## titanium cobalt copper antimonide (Ti₃Co₂Cu₂Sb₄) (P4̄m2)
r2SCAN results
mean atomic volume: 18.5 Å3/atom

## Ge1 H2 K2 (P1̄), wavelength: 555, thickness: 200
r2SCAN, for the best-conducting or the mean polarisation results
lowest plasmon energy for the most conductive or the average polarisation: 1.55 eV

## Ga1 Ge1 N3 Zn1 (101) (C222₁)
r2SCAN results
surface energy σ: 1.96 J/m2

## zinc indium tin arsenide (ZnIn₂SnAs₄) (I4̄)
r2SCAN+rVV10 results
net magnetization: 0.00 μB/atom

## silver zinc aluminum selenide (AgZn₂AlSe₄) (I4̄2m)
r2SCAN results
mean atomic volume: 23.7 Å3/atom

## B2 Mo1 S4 (P6₃/mmc)
r2SCAN+rVV10 results
formation enthalpy: -0.69 eV/atom

## sodium barium sulfide (Na₂BaS₄) (I4/mcm)
r2SCAN+rVV10 results
net magnetization: 0.00 μB/atom

## cerium hafnium zirconium oxide (CeHf₃Zr₄O₁₆) (I4̄m2)
r2SCAN results
ρ_calc: 7.80 g/cm^3
energy relative to the most stable decomposition products: 47 meV atom⁻¹
crystal binding energy relative to isolated atoms: 7.52 eV/atom

## cobalt nickel boride (CoNiB₂) (Amm2)
r2SCAN results
G-modulus: 146 GPa
Young's modulus: 373 GPa

## B2 K2 S5 (Pnma)
HSE06 results
computed smallest valence-to-conduction band separation at the same k-point: 4.03 eV
ρ_calc: 1.78 g/cm^3
energy relative to the most stable decomposition products: 3 meV atom⁻¹

## zinc manganese oxide (Zn₂MnO₃) (Cc)
r2SCAN+U results
mean atomic volume: 12.3 Å3/atom

## La2 O8 Si2 Sr1 (R3̄m)
r2SCAN, of the electrons alone, at long wavelengths results
refractive index anisotropy (Δn): 0.047
index of refraction: 1.943

## silver scandium telluride (AgScTe₂) (P3m1)
HSE06 results
computed bandgap energy: 1.23 eV

## thallium telluride (TlTe₃) (Im3̄m), (100) slab
r2SCAN+rVV10 results
work function φ: 4.04 eV

## magnesium indium germanide (Mg₃In₃Ge₂) (P6₃/mcm)
r2SCAN, from the optical spectrum results
intraband plasma energy ħω_p: 6.18 eV

## barium manganese aluminum fluoride (BaMnAlF₇) (C2/c), (310) slab
r2SCAN+U results
ionization potential (IP): 6.71 eV